DFT results

optB88-vdW//rev-vdW-DF2 predicts that the reaction Al(CH3)3* → Al(CH3)2* + CH3* on Al-terminated γ-TiAl(110) precovered with 4.4 N(CH3)2 per nm² (A = 1.37 nm²) (remark: the same calculation in rev-vdW-DF2 missed its lab check on clean surfaces' barriers; the saddle has no imaginary mode on a rigid slab; the layer rearranges into a higher form than its reference, and a lower one may exist) has an energy of the transition state relative to the gas-phase reactant of 0.88 eV. optB88-vdW//rev-vdW-DF2 gives the reaction HCOOH* → HCOO* + H* on Ru(0001) precovered with 1.3 COD per nm² (1.59 nm² cell, cod: 1,5-cyclooctadiene) (remark: the same calculation in rev-vdW-DF2 missed its lab check on clean surfaces' barriers; any barrier to entering the layer is left out) an energy of the transition state relative to the gas-phase reactant of -0.55 eV. rev-vdW-DF2 predicts that the elementary step BH3(ad) → BH2(ad) + H(ad) on acac-modified Mo(321) (ligand density 1.8 nm⁻²) (1.67 nm² cell, acac: acetylacetonate) (remark: this method missed its lab check on clean surfaces' barriers; the layer has a lower arrangement that the search missed; any barrier to entering the layer is left out) has an energy of the transition state relative to the gas-phase reactant of -2.98 eV. RPBE//rev-vdW-DF2 predicts that the reaction Rh(MeCp)(chd)* → Rh(cyclo[C(CH2)CHCHCHCH])(chd)* + H* on Rh(211) precovered with 7.9 O per nm² (1.78 nm² cell, chd: 1,3-cyclohexadiene) (remark: the layer rearranges into a higher form than its reference, and a lower one may exist) has an energy of the transition state relative to the gas-phase reactant of 2.72 eV. r2SCAN+rVV10//rev-vdW-DF2 predicts that the reaction Sc(N(CH3)2)3* → Sc(CH3NCH2)(N(CH3)2)2* + H* on Al/Sc-terminated Al3Sc(111) precovered with 3.4 N(CH3)2 per nm² (2.03 nm² cell) (remark: the same calculation in rev-vdW-DF2 missed its lab check on clean surfaces' barriers; the surface itself rearranges; the layer rearranges into a higher form than its reference, and a lower one may exist) has an energy of the transition state relative to the gas-phase reactant of -0.54 eV and an energy of the transition state less that on the clean surface, both relative to the gas of 1.60 eV. r2SCAN+rVV10//rev-vdW-DF2 predicts that the reaction Ir(EtCp)(chd)* → Ir(chd)* + (EtCp)* on Ir(111) precovered with 5.0 O per nm² (1.61 nm² cell, chd: 1,3-cyclohexadiene) (remark: the same calculation in rev-vdW-DF2 missed its lab check on clean surfaces' barriers; any barrier to entering the layer is left out; DFT didn't follow the whole path) has an energy of the transition state relative to the gas-phase reactant of -0.87 eV. r2SCAN+rVV10//rev-vdW-DF2 predicts that the reaction Ni(dmap)2* → Ni(CH3N(CH3)CH2C(CH3)O)(dmap)* + H* on Al/Ni-terminated NiAl(110) precovered with 1.2 dmap per nm² (1.64 nm² cell, dmap: 1-dimethylamino-2-propoxide) (remark: the same calculation in rev-vdW-DF2 missed its lab check on clean surfaces' barriers; the layer has a lower arrangement that the search missed; the search may have missed a lower arrangement of the layer; any barrier to entering the layer is left out) has an energy of the transition state relative to the gas-phase reactant of -0.61 eV.